| Crystal | Space group | System | Theory | Remark | Result |
|---|---|---|---|---|---|
| B19 WIr | Pmma, no. 51 | +2.25% shear strain between [001] and [010] | r2SCAN | - | DOS within ~0.2 eV of E_F 0.593 states/eV per atom; mean Fermi speed 5.933 10⁵ m/s; E_strain 3.867 meV atom⁻¹; σ_shear 3.668 GPa |
| Au2CuIn | Pmmm, no. 47 | - | PBE | - | DOS within ~0.2 eV of E_F 0.292 states/eV per atom; mean Fermi speed 11.24 10⁵ m/s |
| WMoSi4 | C2/m, no. 12 | - | r2SCAN | - | DOS within ~0.2 eV of E_F 0.076 states/eV per atom |
| TaWS2Se2 | P3m1 | at 1.5 GPa | r2SCAN | - | DOS within ~0.2 eV of E_F 0.410 states/eV per atom |
| Ta3Nb2N5 | Amm2, no. 38 | -1% biaxial strain in the (001) plane | optB88-vdW | - | DOS within ~0.2 eV of E_F 0.065 states/eV per atom |
| CuCo | R-3m, no. 166 | - | r2SCAN | - | DOS within ~0.2 eV of E_F 0.535 states/eV per atom; mean Fermi speed 5.279 10⁵ m/s; spin polarisation in the vicinity of the Fermi level -50.46 %; largest atomic spin magnetic moment 1.871 μ_B |
| ScTaS2 | P-3m1, no. 164 | +4.5% biaxial strain in the (11-20) plane | optB86b-vdW | doubtful | DOS within ~0.2 eV of E_F 0.248 states/eV per atom; mean Fermi speed 3.152 10⁵ m/s |
| AgC6 | P6/mmm | - | PBE | - | DOS within ~0.2 eV of E_F 0.133 states/eV per atom |